{"compound": "monoclinic AlNbO4", "space_group": "P2", "method": "DFT-r2SCAN", "calculated widest DOS gap near the Fermi level EF [eV]": 3.772, "calculated ε(lowest unoccupied) − ε(highest occupied) [eV]": 3.772}
{"compound": "cubic Fr2NaAsBr6", "space_group": "Fm-3m", "system": "(110) face, 11.7-Å-thick slab", "method": "DFT-r2SCAN", "surface energy per unit area [J m-2]": 0.17}
{"compound": "hexagonal AuGa", "space_group": "P63/mmc", "method": "r2SCAN+SOC", "electronic DOS in a window of about ±0.2 eV centered on the Fermi energy [states/eV per atom]": 0.322, "average band velocity magnitude at EF [10⁵ m/s]": 10.84}
{"compound": "orthorhombic Fe2Ni", "space_group": "Pnma", "system": "(100) face, 10.0-Å-thick slab", "method": "BEEF-vdW", "work function φ [eV]": 4.25}